According to r2SCAN+rVV10, trigonal Br6 Na2 Pd1 (space group P-31m) has a volumetric mass density of 3.95 g/cm3 and a cohesive energy (E_coh) of 2.67 eV/atom.

According to r²SCAN, hexagonal ordered Sr0.5Ca0.5Cu (space group P-6m2) has a r2SCAN electron-phonon resistivity at room temperature in the lowest-resistivity direction of 11.87 μΩ·cm, a ρ_max/ρ_min over crystal directions in r2SCAN of 1.05, an electrical resistivity due to phonon scattering at 77 K, calculated with Ziman's formula and the r2SCAN functional of 2.31 μΩ·cm, a r2SCAN relative temperature coefficient of the electron-phonon resistivity, d(ln ρ)/dT, at room temperature of 0.35 % per K, a Drude mean free time of electrons at room temperature from the r2SCAN functional of 24.0 fs and a Drude plasma frequency calculated with r2SCAN of 4.11 eV.

According to r²SCAN, tetragonal Ag1 Al2 Li1 (space group P4/mmm) has a net magnetic moment μ of 0.00 μB/atom.

At the r²SCAN level, hexagonal Ca1 In2 (space group P63/mmc) shows a volumetric mass density of 5.54 g/cm3, an E_compound − E_competing phases of -120 meV per atom, a cohesive energy (E_coh) of 2.89 eV/atom and a Fermi-level density of states of 0.12 per eV per atom.

According to r²SCAN, Ta3Ga (space group Pm-3n) (no spin) has an average volume per atom of 17.2 Å^3/atom.

At the r²SCAN level, monoclinic Ga1 Li1 O6 Si2 (space group C2) shows a net magnetic moment μ of 0.00 μB/atom.

According to r²SCAN, monoclinic Bi1 Cu1 O2 (space group P21/m) has a calculated bandgap energy of 1.05 eV.

At the r²SCAN level, trigonal Al3 Re2 (space group P-3m1) (spin-unpolarized) shows a volumetric mass density of 9.02 g/cm3 and a Fermi-level density of states of 0.677 per eV per atom.